DFT results

Crystal, Symmetry, Functional, Remark, Enthalpy of formation [eV per atom]
Sb8O8Te3S, P4/mmm, MACE-MPA-0 (machine-learned potential), -, -0.89
Ga2In2MgSr, P-3m1, PET-OMat-S (machine-learned potential), -, -0.27
Bi3SbS2Te4, R3m, PBEsol+D3(BJ), doubtful: it includes the strain energy of another functional's geometry, -0.29
AgCu3, I4/mmm, HSE06, -, 0.07